Simulation summary

DFT-PBEsol run on Co1 Fe1 Ni1 Pd1 in No. 47, substitutional Cu impurity at the Co site, 25% Cu finished: unit-cell parameter a = 3.576 Å, b = 3.616 Å, c-axis length = 3.665 Å, mean distance between the dopant and its 12 nearest neighbours = 2.578 Å, ΔV/V (per-atom volumes) = 0.613 %
DFT (LDA) run on CuPt-ordered GaAlAs2 in R3m finished: unit-cell parameter a = 3.981 Å, c-axis length = 19.50 Å